First-principles data

reaction Ru(PhEt)(chd)* → Ru(PhEt)* + chd* on Ru(10-15) precovered with 11.8 H per nm², 1.69 nm² cell, PhEt: ethylbenzene, chd: 1,3-cyclohexadiene by rev-vdW-DF2 (remark: this method missed its lab check on clean surfaces' barriers; the barrier may be far too high, as the top wasn't joined to the reactant; any barrier to entering the layer is left out; no saddle, as the path falls straight to the products) -> apparent activation energy along the proposed path, relative to the reactant in the gas phase -3.03 eV
reaction Rh(acac)(cod)* → Rh(cod)* + acac* on Rh(211) precovered with 5.6 Al per nm², 1.78 nm² cell, acac: acetylacetonate, cod: 1,5-cyclooctadiene by rev-vdW-DF2 (remark: this method missed its lab check on clean surfaces' barriers; no saddle was found on the path) -> apparent activation energy along the proposed path, relative to the reactant in the gas phase -3.21 eV
reaction RhF6* → RhF5* + F* on Si-terminated MnP-type RhSi(011) (axes b < a < c) precovered with 12.6 Si per nm², simulation cell of 1.58 nm² in the surface plane by RPBE//rev-vdW-DF2 (remark: the surface itself rearranges; the layer rearranges into a higher form than its reference, and a lower one may exist; the search may have missed a lower arrangement of the layer; no saddle was found on the path; further bonds break past the saddle) -> apparent activation energy along the proposed path, relative to the reactant in the gas phase -6.51 eV
the reaction Si2Cl6* → 2 SiCl3* on Si-terminated NbSi2(10-12) precovered with 13.7 F per nm², 1.53 nm² cell by RPBE//rev-vdW-DF2 (remark: the barrier may be too high, as the path starts above the reactants' lowest state; the surface itself rearranges; the layer rearranges into a higher form than its reference, and a lower one may exist; may include a further rebuilding of the surface; no saddle, and the path may rise further) -> apparent activation energy along the proposed path, relative to the reactant in the gas phase 3.86 eV